First-principles data

Cl-doped Σ3 (112)[1-10] symmetric tilt grain boundary of fcc Ir, most stable site, one solute atom per 0.72 nm² by DFT (r2SCAN) → shortest Cl-Ir distance from the solute 2.32 Å, Bader charge of the Cl solute -0.31 e, volume of the Voronoi polyhedron around the Cl solute 16.2 Å3
Cl at the Ir(111)/TaN(0001) coincidence interface with Ta-terminated WC-type TaN, most stable site, one solute atom per 1.02 nm², matched at 16:13 surface cells, rotated by 13.9°, TaN strained by 2.7% and 2.7% by DFT (r2SCAN) (remark: an idealized interface, with no sites tried inside the TaN) → shortest Cl-Ir distance from the solute 2.29 Å, shortest Cl-Ta distance from the solute 2.35 Å, Bader charge of the Cl solute -0.56 e, volume of the Voronoi polyhedron around the Cl solute 15.4 Å3